MACE-MPA-0 (machine-learned potential) run on SrCu₂O₂ (space group I4₁/amd), point defect Rh_Cu, 1 of 12 replaced finished: ΔE_sub = 1.05 eV
PBEsol run on WMoS2Se2 (space group Pmm2), I substituting for S (next to 1 Mo and 2 W), 1 in 8 (remark: doubtful: it includes the strain energy of another functional's geometry) finished: ΔE_sub = 2.14 eV